Formula & System & Theory & Mean separation of the defect's lithium atom from 2 neighbouring nitrogen atoms [angstrom] \\
\hline
hexagonal GaN & magnesium–lithium defect pair (Mg_{Ga}–Li_{Ga}), charge -1, C1 but nearly Cs symmetry & RPBE at r2SCAN's lattice & 1.973 \\